Simulation summary

| Formula | Symmetry | Case | Functional | Remark | Electron affinity [eV] |
|---|---|---|---|---|---|
| Hf2SnS5Se | - | neutral Se-on-S antisite (site 2 of 5) in a sheet, 27-atom cell | HSEsol | doubtful | 5.3 |
| SrGeN2 | P21/c | (001) surface, 13.1 Å film | PBEsol | - | 1.8 |
| (100)-oriented tetragonal zircon bismuth vanadate surface | - | 3.7 Å film | rev-vdW-DF2 | - | 4.3 |
| (001)-oriented monoclinic sodium antimony disulfide surface | C2/c | 11.3 Å film | HSEsol | - | 3.8 |
| CdHgZnSe3 | Cm | (010) surface, 8.4 Å film | PBEsol | - | 4.4 |
| Cu2CdSiSSe3 | Cm | (010) surface, 11.9 Å film | r2SCAN | - | 4.2 |
| Sn3S4Se2 | R3 | 2D sheet, 1 layer | HISS | doubtful | 4.9 |
| GeGaSbSe | - | 2D sheet | r2SCAN+D3(BJ)-ATM | doubtful | 4.0 |
| (100)-oriented Cs2GeCl4Br2 surface | I4/mmm | 11.1 Å film | HSE06 | - | 4.3 |
| TeAsCl | P63mc | sheet, 2 layers | HSE06+D3(BJ) | doubtful | 6.8 |
| (11-20)-oriented CaLa2ZrO6 surface | R-3 | 11.9 Å film | HISS+SOC | - | 1.3 |
| YScN2 | I41/amd | (110) surface, 9.9 Å film | LDA | - | 2.8 |
| YInI6 | C2 | 2D sheet, 2 layers | rVV10 | - | 5.0 |
| (001)-oriented SrCuBiS3 surface | P2_1/m | 8.4 Å film | HLE16 | - | 3.8 |
| Mn2CoO6 | - | neutral cobalt-on-manganese antisite in a sheet, 27-atom cell | HISS | not the ground state | 6.5 |
| (101)-oriented Ca4InSb surface | P4/mmm | 8.6 Å film | HSE06 | doubtful: this k-mesh is coarse for a metal | 2.1 |
| (11-20)-oriented Pb4SnS4Te surface | R3m | 8.5 Å film | LDA | doubtful: the cells may differ in a second way, such as a distortion that only some of them made, so their differences needn't come from the stated change | 3.5 |
| InGa4As2Sb3 | R3m | (11-20) surface, 4.3 Å film | HSE06 | - | 3.6 |
| (11-20)-oriented LaZnPS surface | R-3m | 10.8 Å film | r2SCAN | - | 2.7 |
| (110)-oriented lithium metasilicate surface | Cmc2_1 | 9.3 Å film | PBE0@PBE | - | 0.9 |
| (100)-oriented SrO3 surface | Aea2 | 17.6 Å film | HSE12 | - | 0.7 |
| (001)-oriented CuZn2P2O8 surface | P-1 | 12.3 Å film | vdW-DF-C09 | - | 6.5 |
| MgCd2S3 | - | slab model of the (10-10) surface, about 10 Å thick ({211} on the underlying cubic axes) | PBEsol | - | 4.5 |
| tin diselenide | - | 2D sheet | r2SCAN+D3(BJ) | - | 5.2 |
| (11-20)-oriented Pb4SnSe4Te surface | R-3m | 4.3 Å film | HSE06 | - | 3.1 |
| (001)-oriented yttrium indium oxide surface | Pnma | 8.2 Å film | LDA | - | 4.4 |
| Hf2TiS6 | - | neutral S-on-Hf antisite in a sheet, 36-atom cell | HISS | doubtful | 5.0 |
| (100)-oriented Ca2MgSe3 surface | Immm | 4.0 Å film | PBEsol | - | 2.6 |
| Sr2SiO4 | Fddd | (010) surface, 7.6 Å film | vdW-DF-cx | - | 2.4 |
| LiH2N | C2/c | 2D sheet, 2 layers | rVV10 | - | 1.9 |
| (010)-oriented YTaN2O surface | Pmc2_1 | 12.2 Å film | HISS+SOC | - | 2.5 |
| (110)-oriented Bi2OSF2 surface | Pmc2_1 | 6.9 Å film | HSE06 | - | 3.6 |